According to DD-RSH-CAM, N at the Si position in orthorhombic Os2Si3 (Pbcn) (8d site (0.13, 0.4, 0.4)) (remark: further charges may be stable) has a donor level (0/+) above Ev of 0.43 eV, a donor level (0/+) below Ec of 0.74 eV, a transition level (3-/0) above Ev of 0.67 eV and a transition level (3-/0) below Ec of 0.50 eV.
According to r²SCAN+rVV10, the eulytite-type Bi4Ge3O12(100)/tetragonal SnO(001) interface has a work of separation of 0.42 J/m2.
At the r²SCAN level, rhombohedral Sr2Pt6AlB (R-3m) shows an electric field gradient Vzz at Pt of -22.1 ×10²¹ V/m² and a ηQ(Pt) of 0.01.
According to r²SCAN, monoclinic Ca4Mn3AlO10 (Pm) has a Weiss temperature of -253 K.
According to r²SCAN, tetragonal La2Ag3AuAl4 (P-4m2) has an electric field gradient Vzz at Au of -10.9 ×10²¹ V/m² and a ηQ(Au) of 0.00.
At the r²SCAN level, chalcopyrite MgSiN2 (I-42d) shows a Kurtz–Perry effective second-harmonic generation coefficient dKP of 0.52 pm/V, a maximum SHG coefficient d for parallel pump and harmonic polarizations of 0.71 pm/V and a Miller δ of 0.016 pm/V.
According to r²SCAN with HSE06 band edges, a film of Ca on InAlP2(001) (remark: this method failed a lab check: a barrier's change between two contacts on one III–V crystal; this method failed a lab check: a barrier's change between two nitrides or other such compounds on Si or Ge) has a φBn of 0.28 eV.
According to r²SCAN with spin–orbit coupling, TiMnIr2 (P4/mmm) has a μ_orb of Mn (spins ∥ b) of 0.059 Bohr magnetons and an orbital contribution to the Ir magnetic moment with spins oriented along the c axis of 0.017 Bohr magnetons.
At the r²SCAN level, the Mössbauer hyperfine parameters of 193Ir in orthorhombic La2Ir2Au (Immm) shows an iridium quadrupole splitting Δ of 5.13 mm/s, an electric field gradient Vzz at Ir of 31.8 ×10²¹ V/m² and a ηQ(Ir) of 0.53.
At the HSE06 with spin–orbit coupling level, holes in orthorhombic Y3WB7 (Cmcm) shows a Seebeck coefficient S at T = 300 K and doping concentration 1e+20 cm⁻³ of -19 μV K⁻¹.
At the r²SCAN level, the 193Ir Mössbauer spectrum of SrIrIn (C2/m) shows an iridium quadrupole splitting Δ of 0.81 mm/s, an electric field gradient Vzz at Ir of 5.16 ×10²¹ V/m² and a ηQ(Ir) of 0.33.
At the r²SCAN with spin–orbit coupling level, tetragonal BaCr2As2 (I4/mmm) shows an orbital contribution to the Cr magnetic moment with spins oriented along the c axis of -0.012 Bohr magnetons and an orbital magnetic moment of chromium with spins along the a axis of -0.013 Bohr magnetons.
According to r²SCAN, Sc2RhPuO8 (Cmmm) has an effective mass of electrons of 7.40 mₑ.
According to r²SCAN with HSE06 band edges, Cl on O's site in zircon-type LuVO4 (I41/amd) (in the growth that favours it most) (remark: further charges may be stable) has a defect formation energy at the valence band maximum (q = +1) of -1.18 eV.
According to r²SCAN with spin–orbit coupling, tetragonal ZrMnGe (P4/nmm) has a magnetocrystalline anisotropy K of -0.26 MJ/m³ and an E_MCA of -0.085 meV per magnetic atom.
According to GW (G₀W₀@r²SCAN), orthorhombic BaLaCuSeS2 (Cmcm) has a calculated direct band gap of 2.61 eV, a calculated band gap with SOC of 2.46 eV and a calculated direct gap Eg,dir with spin-orbit coupling included of 2.60 eV.
According to DD-RSH-CAM, an interstitial H atom in zircon ScVO4 (remark: further charges may be stable) has a donor level (0/+) below Ec of 2.31 eV.
At the r²SCAN level, rhombohedral Sc4CuAu2Ga (R-3m) shows an unsigned quadrupole coupling constant (QCC) of Au of 4.64 MHz and a maximum gold nuclear quadrupole resonance (NQR) frequency of 2.32 MHz.
According to r²SCAN, monoclinic La3Co2Sn3 (C2/m) has a Weiss temperature of -12 K.
According to r²SCAN, rhombohedral K2YbBe2F8 (R-3m) has a calculated band gap of 0.60 eV.
According to r²SCAN, CaCu5-type LaCo5 has a net spin moment of 1.32 Bohr magnetons per atom. Measurements on it find a saturation moment per atom of 1.22 μB.
At the r²SCAN with HSE06 band edges level, Cl at the O position in orthorhombic BaZn2O3 (Immm) (2c site at fractional coordinates (0.5, 0.5, 0), growth optimized for forming this defect) (remark: further charges may be stable) shows an E_form (EF at midgap) of 1.62 eV.
At the HSE06 level, the tetragonal AlInAs2(001) [zincblende (100)]/tetragonal CdGeAs2(100) heterojunction, lattice match 4 (remark: not checked against measurements) shows a valence-band edge of the film above that of the substrate of -0.23 eV.
At the r²SCAN level, tetragonal Ni8Pt (I4/mmm) shows an electric field gradient Vzz at Pt of 2.46 ×10²¹ V/m² and a ηQ(Pt) of 0.00.
According to r²SCAN+rVV10, the pyrite-type CuS2(100)/orthorhombic SrBi2Ta2O9(100) interface has an interface dipole Δ of 2.14 eV.
At the r²SCAN level, tetragonal La2Zn3Ga4Sn (P-4m2) shows a Pugh ratio (K/G) of 2.43.
At the r²SCAN+rVV10 shifted to the HSE06 gap level, C21H13BF2N2S (P-1) shows a refractive index at 589 nm of 3.25.
According to r²SCAN shifted to the HSE06 gap, hexagonal GdReH9 (P63/mmc) has an absorption coefficient at 589 nm from direct transitions of 16 per μm.
According to r²SCAN+rVV10, the 193Ir Mössbauer spectrum of KTl2IrBr8 (P2/m) has an iridium quadrupole splitting Δ of 1.29 mm/s, an electric field gradient Vzz at Ir of 8.37 ×10²¹ V/m² and a ηQ(Ir) of 0.10.
According to r²SCAN with spin–orbit coupling, monoclinic CrZn2Al8 (C2/m) has a chromium orbital moment m_orb for the [0.23 0 1] spin direction of -0.008 Bohr magnetons and a μ_orb of Cr (spins ∥ b) of -0.008 Bohr magnetons.
At the r²SCAN+rVV10 level, Cd2TeSe (R3m) shows a one-dimensional r.m.s. amplitude of vibration of cadmium atoms at 0 K of 0.049 Å, a one-dimensional r.m.s. amplitude of vibration of tellurium atoms at 0 K of 0.044 Å and a one-dimensional r.m.s. amplitude of vibration of selenium atoms at 0 K of 0.047 Å.
According to r²SCAN with HSE06 band edges, vanadium at the Nb position in monoclinic Sr2NbN3 (C2/c) (defect formation energy minimized over growth conditions) has an E_form (EF at midgap) of 0.18 eV.